1. W3S8O in Cmmm: PET-MAD-S 1.6 (machine-learned potential) V/N 25.8 Å³ per atom
2. RbSnInBr$_{4}$Cl$_{2}$ in C2, #5, -0.8% biaxial strain in the (001) plane: r²SCANh calculated direct gap E$_{g}$,dir 3.376 eV
3. TaV$_{5}$C$_{3}$ in R3, #146: r²SCAN ΔH$_{f}$ -0.59 eV per atom
4. TaWSi$_{2}$ in Amm2, #38: WC electronic DOS in a window of about ±0.2 eV centered on the Fermi energy 0.565 states/eV per atom, Fermi-surface average of v$_{F}$ 3.549 10⁵ m/s
5. SnGeSi$_{6}$ in Cm, #8: HSE calculated direct gap E$_{g}$,dir 1.097 eV
6. YTeF in P63mc: SCAN+rVV10 ΔH$_{f}$ -2.71 eV per atom
7. Li$_{2}$AlIrO$_{4}$ in P2/m, #10, +2% biaxial strain in the (100) plane, other dimensions held: vdW-DF-cx E$_{strained}$ − E$_{unstrained}$ 9.132 meV atom⁻¹, half-trace of the in-plane stress tensor (compression negative) 7.752 GPa
8. HfZrRh$_{6}$ in P4/mmm, #123: r²SCAN+SOC electronic DOS in a window of about ±0.2 eV centered on the Fermi energy 0.793 states/eV per atom
9. LaTiSi in P4/nmm, #129: GGA-PBEsol Drude plasma energy ħω_p averaged over directions 2.966 eV, basal-plane Drude plasma energy ħω_p 3.055 eV, Drude ħω_p (c-axis component) 2.779 eV, bulk resistivity × MFP, directional mean 13.32 10⁻¹⁶ Ω m², (ρλ)_ab 12.61 10⁻¹⁶ Ω m², bulk resistivity × MFP, c direction 15.02 10⁻¹⁶ Ω m²
10. La$_{2}$YGa in P4/mmm, #123: PET-OMAD-S (machine-learned potential) VRH shear modulus G 24.90 GPa, modulus of elasticity (Hill average) 63.40 GPa, stiffness matrix element C11 78.68 GPa, stiffness matrix element C12 25.40 GPa, stiffness matrix element C13 32.73 GPa, stiffness matrix element C33 81.14 GPa
11. RbLiWO$_{4}$ in I-4, #82, -3.6% uniaxial strain along [001], other dimensions held: HSE mean nearest-neighbour (NN) spacing 1.962 Å, shortest Rb nearest-neighbour distance 2.961 Å, largest Rb–ligand distance in the first coordination shell 3.482 Å
12. Si$_{2}$CSn in Fmm2, #42, +2.4% biaxial strain in the (001) plane: GGA-PBEsol V/N 19.1 Å³ per atom
13. CaBi$_{2}$SnO$_{6}$ in R3, #146, +1% uniaxial strain along [11-20]: HSE12 (remark: doubtful) calculated E$_{g}$ 4.83 eV
14. BaZrO$_{3}$ in I4/mcm, #140, +3% biaxial strain in the (001) plane, other dimensions held: rVV10 E$_{strained}$ − E$_{unstrained}$ 27.83 meV atom⁻¹, half-trace of the in-plane stress tensor (compression negative) 9.339 GPa
15. Heusler TaRu$_{2}$Al in Fm-3m, #225: RPA@r²SCAN ΔH$_{f}$ -0.77 eV per atom
16. Y$_{2}$In$_{2}$S in R-3m, #166, +2% biaxial strain in the (0001) plane: PET-MAD-S 1.6 (machine-learned potential) V/N 27.1 Å³ per atom